First-principles data

* Cu self-adatom at a close-packed step on Cu(100), Ag impurities filling alternate edge positions: transition-state theory on PBEsol with r2SCAN+rVV10's prefactor (remark: the same calculation in r2SCAN+rVV10 missed its lab check on barriers; the adatom is metastable, as it's lower once it enters or rearranges the surface; the added element's arrangement is assumed) interlayer mass-transport rate per path, hopping mechanism, downward, at 25 °C 0.0019 s⁻¹, interlayer mass-transport rate per path, hopping mechanism, downward, at 100 °C 2.3 s⁻¹, interlayer mass-transport rate per path, hopping mechanism, downward, at 250 °C 7700 s⁻¹, interlayer mass-transport rate per path, hopping mechanism, downward, at 400 °C 690000 s⁻¹
* lone rhodium adatom at a B step on Rh(111) whose edge has manganese in every second site: transition-state theory on RPBE with PBEsol's prefactor (remark: the same calculation in r2SCAN+rVV10 missed its lab check on barriers; the adatom is metastable, as it's lower once it enters or rearranges the surface; the added element's arrangement is assumed) interlayer mass-transport rate per path, hopping mechanism, downward, at 25 °C 0.11 s⁻¹, interlayer mass-transport rate per path, hopping mechanism, downward, at 100 °C 52 s⁻¹, interlayer mass-transport rate per path, hopping mechanism, downward, at 250 °C 57000 s⁻¹, interlayer mass-transport rate per path, hopping mechanism, downward, at 400 °C 2.8e+06 s⁻¹
* a single Ta adatom at an A step (with a square microfacet) of Ru(0001): transition-state theory on PBEsol (remark: the same calculation in r2SCAN+rVV10 missed its lab check on barriers) interlayer mass-transport rate per path, hopping mechanism, downward, at 25 °C 1e-08 s⁻¹, interlayer mass-transport rate per path, hopping mechanism, downward, at 100 °C 0.00012 s⁻¹, interlayer mass-transport rate per path, hopping mechanism, downward, at 250 °C 5.6 s⁻¹, interlayer mass-transport rate per path, hopping mechanism, downward, at 400 °C 2100 s⁻¹
* a single Mo adatom at a close-packed step, with W in every second site of its edge, of Mo(110): transition-state theory on PBEsol with r2SCAN+rVV10's prefactor (remark: the same calculation in r2SCAN+rVV10 missed its lab check on barriers; the added element's arrangement is assumed) interlayer mass-transport rate per path, hopping mechanism, downward, at 25 °C 4.5e-17 s⁻¹, interlayer mass-transport rate per path, hopping mechanism, downward, at 100 °C 2.6e-11 s⁻¹, interlayer mass-transport rate per path, hopping mechanism, downward, at 250 °C 9.9e-05 s⁻¹, interlayer mass-transport rate per path, hopping mechanism, downward, at 400 °C 0.43 s⁻¹